DFT results

* I2 stacking fault on (0 0 0 1) with displacement vector 1/3[1 0 -1 0] in hcp Ru: r²SCAN + Landauer transport (remark: this method missed its lab check) specific resistance 0.233 fΩ m², mean reflection coefficient for electrons 28.1 %, areal Landauer conductance 1.205 ×10¹⁵ S/m²